First-principles data

Crystal; System; Method; Remark; Result
clean (111) surface of copper; "C atom (bonded to 3 H and C; one of 3 alike) of intact adsorbed tBuCOOH, coverage 1.14 per nm²"; r²SCAN ΔSCF on r²SCAN+rVV10 geometries; "its lab check passed, but had no case like this; the hole is probably overscreened in this small cell"; core-level C 1s binding energy (from the Fermi level, calibrated to one measured line) 285.09 eV
clean (110) surface of molybdenum; "C atom (in C5H13O2Si; bonded to 2 H and 2 C) of reacted Si(nPr)(OMe)3 (split into C5H13O2Si (on Mo) and CH3O (on Mo)), coverage 0.65 per nm²"; r²SCAN ΔSCF on r²SCAN+rVV10 geometries; "its lab check passed, but had no case like this; other products may be lower"; core-level C 1s binding energy (from the Fermi level, calibrated to one measured line) 285.08 eV
pristine p(2×2)-reconstructed Si(100) with buckled dimers; C atom (bonded to H and 2 C, and to Si of the surface) of intact adsorbed Pt(MeCp)Me3, coverage 0.85 per nm²; PBEsol ΔSCF on r²SCAN+rVV10 geometries; "its lab check passed, but had no case like this; partly dissociated, with a bond stretched by over 18%; at best metastable, as a reacted form is lower"; core-level C 1s binding energy (from the vacuum level of the adsorbate-free surface, calibrated to one measured line) 289.56 eV
gaseous diisopropyltellurium (Te(iPr)2); "C atom (bonded to 3 H and C; one of 4 alike), isolated molecule"; HSE06 ΔSCF on r²SCAN+rVV10 geometries; its lab check passed, but lacked some of these elements; "core-level C 1s binding energy (from the vacuum level, calibrated to one measured line) 290.46 eV; core-level C 1s binding-energy shift (relative to C bonded to 4 H in gaseous CH4) -0.38 eV"
clean (0001) surface of cobalt; "C atom (in C10H8Co; bonded to H, 2 C and Co; one of 8 alike) of reacted CoCp2 (split into C10H8Co (on Co) and 2 × H (on Co)), coverage 1.19 per nm²"; PBEsol ΔSCF on r²SCAN+rVV10 geometries; "its lab check passed, but had no case like this; other products may be lower"; core-level C 1s binding energy (from the Fermi level, calibrated to one measured line) 284.67 eV
Si3N4(0001) (β phase, NH2: 6.0 nm⁻², NH: 6.0 nm⁻²); "C atom (in C4H12NSi; bonded to 3 H and N; one of 2 alike) of the adsorbed product of the step N-H* + SiMe2(NMe2)2 → N-SiMe2(NMe2)* + HNMe2, coverage 0.67 per nm²"; r²SCAN ΔSCF on r²SCAN+rVV10 geometries; "its lab check passed, but had no case like this; the product may have lower forms"; core-level C 1s binding energy (from the vacuum level of the adsorbate-free surface, calibrated to one measured line) 290.00 eV
clean (0001) surface of ruthenium; C atom (bonded to 4 C) of intact adsorbed tBuCOOH, coverage 0.99 per nm²; RPBE ΔSCF on r²SCAN+rVV10 geometries; "its lab check passed, but had no case like this; the hole is probably overscreened in this small cell; a charge-transfer final state, so the main line may lie higher"; core-level C 1s binding energy (from the Fermi level, calibrated to one measured line) 285.87 eV
α-cristobalite SiO2(101) with 4.9 single silanols per nm²; "C atom (in a molecule with no bond to the surface; bonded to 3 H and C; one of 2 alike) of intact adsorbed acetone, coverage 0.61 per nm²"; HSE06 ΔSCF on r²SCAN+rVV10 geometries; its lab check passed, but had no case like this; core-level C 1s binding energy (from the vacuum level of the adsorbate-free surface, calibrated to one measured line) 291.21 eV
clean TiN(100) surface; C atom (bonded to H, O and C, and to Ti of the surface) of intact adsorbed butanal, coverage 0.86 per nm²; r²SCAN ΔSCF on r²SCAN+rVV10 geometries; its lab check passed, but had no case like this; core-level C 1s binding energy (from the Fermi level, calibrated to one measured line) 284.53 eV
gaseous tris(acetylacetonato)iridium (Ir(acac)3); "C atom (bonded to 3 H and C; one of 6 alike), isolated molecule"; HSE06 ΔSCF on r²SCAN+rVV10 geometries; its lab check passed, but lacked some of these elements; "core-level C 1s binding energy (from the vacuum level, calibrated to one measured line) 290.42 eV; core-level C 1s binding-energy shift (relative to C bonded to 4 H in gaseous CH4) -0.42 eV"
gaseous (1,5-cyclooctadiene)(ethylcyclopentadienyl)iridium (Ir(EtCp)(cod)); "C atom (bonded to H, 2 C and Ir; C-C 1.42 to 1.44 Å, C-Ir 2.28 Å; one of 2 alike), isolated molecule"; r²SCAN ΔSCF on r²SCAN+rVV10 geometries; its lab check passed, but lacked some of these elements; "core-level C 1s binding energy (from the vacuum level, calibrated to one measured line) 289.95 eV; core-level C 1s binding-energy shift (relative to C bonded to 4 H in gaseous CH4) -0.89 eV; initial-state part of the C 1s shift (relative to C bonded to 4 H in gaseous CH4) 1.05 eV; final-state (screening) part of the C 1s shift (relative to C bonded to 4 H in gaseous CH4) -1.94 eV"
bare amorphous InGaZnO4; "C atom (bonded to 3 H and N; C-N 1.44 Å; one of 7 alike) of intact adsorbed Sn(NMe2)4, coverage 0.86 per nm²"; PBEsol ΔSCF on r²SCAN+rVV10 geometries; "its lab check passed, but had no case like this; one small patch, and a learned potential made the glass"; core-level C 1s binding energy (from the vacuum level of the adsorbate-free surface, calibrated to one measured line) 291.42 eV